When a B atom (bonded to 3 H, and to 3 Rh of the surface) of intact adsorbed BH3 on Rh(111) (clean surface) (coverage 1.01 per nm²) is calculated with r2SCAN ΔSCF on r2SCAN+rVV10 geometries (remark: its lab check passed, but had no case like this), the core-level B 1s binding energy (from the Fermi level, calibrated to one measured line) is 188.83 eV.
When a Si atom (bonded to 3 O and C) of intact adsorbed Si(nPr)(OMe)3 on bare Cu(111) (coverage 0.67 per nm²) is calculated with RPBE ΔSCF on r2SCAN+rVV10 geometries (remark: not checked against measurements), the core-level Si 2p3/2 binding-energy shift (relative to Si bonded to 3 O and C in gaseous Si(nPr)(OMe)3, after adding the adsorbate-free surface's work function) is -0.04 eV.
We ran scalar-relativistic r2SCAN on a single gas-phase pair of neutral Re and Pt atoms (lowest electronic state found) and found that its highest occupied orbital energy (1 Å apart) is -5.32 eV, its highest occupied orbital energy (1.1 Å apart) is -5.31 eV, its highest occupied orbital energy (1.2 Å apart) is -4.34 eV, its highest occupied orbital energy (1.3 Å apart) is -4.02 eV, its highest occupied orbital energy (1.4 Å apart) is -4.04 eV and its highest occupied orbital energy (1.5 Å apart) is -4.16 eV.
When bond cleavage in gaseous RuHCl⁻ yielding RuCl⁻ and a neutral H atom is calculated with ωB97M-V//ωB97X-D3(BJ) (remark: not checked against measurements), the dissociation energy at 0 K is 3.37 eV.